Simulation summary

compound	symmetry	case	method	remark	result
monoclinic ZrO2	-	zirconium interstitial, charge -1, spin 1/2, about C1 symmetry, nucleus: Zr with 7 O at 2.04 to 2.29 Å, 3.37 Å from the atom with the most spin	PBEsol on HSE06 geometries	hardly checked against measurements for such a metal; much of the isotropic part may be the PAW potential's error; the isotropic part is numerically unsure by about 3 MHz; the orbital term is left out, and may be large; the isotropic part lacks core polarization	isotropic hyperfine parameter a for zirconium-91 -13.4 MHz
alpha-quartz SiO2	P3221	oxygen–silicon divacancy, charge -2, atom: O with 1 Si at 1.54 Å, 1.8 Å from the defect	HSE06 ΔSCF on r2SCAN geometries	such values missed their lab check	O 1s core-level binding energy shift from the defect-free crystal -5.53 eV
BH2OC(CF3)(CHC(CF3)(O))* → BHOC(CF3)(CHC(CF3)(O))* + H* on Ir(111)	-	-	harmonic transition-state theory on rev-vdW-DF2	this method missed its lab check on barriers; the saddle has no imaginary mode on a rigid slab; the barrier may be too low, as DFT didn't follow the whole path; the barrier may be far too high, as the path may not begin at the reactant's lowest pose	log10 of the reverse reaction rate per site in s⁻¹ at unit coverages and 300 °C 5.7; log₁₀ of the surface reaction probability per collision from the gas phase at 300 °C 0.0
baddeleyite-type HfO2	-	bismuth incorporated on the hafnium sublattice, lowest-energy configuration for each charge state	DD-r2SCAN	not checked against measurements	defect relaxation volume in charge state -1 at EF = E_VBM 12.7 Å^3; relaxation volume in charge state -1 with the Fermi level at the conduction band minimum 11.4 Å^3; linear strain dependence of the formation energy under in-plane biaxial tension on (001), defect charge -1, Fermi level pinned at the valence band edge -232 meV/%; strain sensitivity of the charged-state formation energy at the VBM, q = -1, uniaxial tensile stress along [100], signed per unit tensile strain -112 meV/%